DFT results

ytterbium manganese selenide (Yb2MnSe4) in #141 was studied in GGA-PBEsol (remark: doubtful), where its near-Fermi-level density of states (DOS, window half-width ≈ 0.4 eV) equals 2.455 states/eV per atom and its spin polarization near EF equals 65.43 %.
Se replacing P (Se_P) in N2 P1 U2 in #164 (1 in 6) was studied in HSE, where its spin polarization near EF equals 93.18 %, its total spin magnetic moment of the cell equals 19 μ_B and its highest spin magnetic moment among all atomic sites equals 1.282 μ_B.
Within HISS, a (11-20)-oriented Ca1 S1 Se1 Y1 surface in #160 (4.0 Å film) is found to have a near-Fermi-level density of states (DOS, window half-width ≈ 0.2 eV) of 0.600 states/eV per atom.
Ga replacing Al (Ga_Al) in Al4 As2 P1 Sb1 in #121 (1 in 16) was studied in GGA-PBEsol, where its calculated maximum bandgap in the neighbourhood of the Fermi energy equals 1.058 eV and its calculated HOMO-LUMO energy gap ΔEHL equals 1.058 eV.
The (100) surface of SnHg3Se4 in I-42m (15.7 Å film) was studied in r²SCAN+D3(BJ)-ATM+SOC (remark: doubtful: it includes the strain energy of another functional's geometry), where its surface energy γ equals 0.32 J/m^2.
Within r²SCAN, Ge replacing As (Ge_As) in As1 Sb3 Sc4 in #65 (1 in 4) is found to have an energy of substitution of 1.67 eV.
Within r²SCAN, BaSr4Ca intermetallic in #123 is found to have a cell volume per atom of 55.1 Å³/atom.
As3 Ba4 Hg2 P1 in #8 was studied in HSE, where its E_f equals -1.02 eV per atom.